1. PbGeO3 [Cm], +2% uniaxial strain along [100]: LDA elastic strain energy 0.331 meV/atom, longitudinal stress in uniaxial tension (+) or compression (−) 0.827 GPa
2. gamma titanium monoaluminide, under uniaxial strain of +1% in the [100] direction: PBE V/N 16.3 Å³/atom
3. In2NP [P3m1, no. 156], +1.6% strain along the [1-100] axis, no transverse cell relaxation: PBE+D3 N(E) within ~0.2 eV of EF 0.122 states/eV per atom, elastic strain energy 1.842 meV/atom, longitudinal stress in uniaxial tension (+) or compression (−) 1.801 GPa
4. MoTiCaO6 [P312, no. 149], under uniaxial strain of -2% in the [0001] direction: PBE V/N 12.9 Å³/atom